## rhombohedral Sn₄Bi₂Sb (space group R3̄m, rhombohedral), Mössbauer signal from 121Sb nuclei
r2SCAN+rVV10 results
Sb Mössbauer isomer shift with respect to InSb: -0.87 mm/s
Sb Mössbauer quadrupole coupling constant e²qQ: -0.13 mm/s

## cubic Au₃Sb (space group Pm3̄m, cubic), Mössbauer signal from 121Sb nuclei
DFT (r2SCAN) results
Sb Mössbauer isomer shift with respect to InSb: -3.77 mm/s
Sb Mössbauer quadrupole coupling constant e²qQ: 0.00 mm/s

## Mg6ZnSb (space group Amm2), 121Sb Mössbauer spectrum
DFT (r2SCAN) results
Sb Mössbauer isomer shift with respect to InSb: -0.83 mm/s
Sb Mössbauer quadrupole coupling constant e²qQ: -3.20 mm/s
Vzz(Sb): 7.31 ×10²¹ V/m²
antimony electric field gradient (EFG) asymmetry parameter: 0.66

## hexagonal Na₃Sr₃Sb₂P (space group P6̄2m, hexagonal), Mössbauer signal from 121Sb nuclei
r2SCAN+rVV10 results
Sb Mössbauer isomer shift with respect to InSb: 1.53 mm/s
Sb Mössbauer quadrupole coupling constant e²qQ: 1.34 mm/s
Vzz(Sb): -3.07 ×10²¹ V/m²
antimony electric field gradient (EFG) asymmetry parameter: 0.00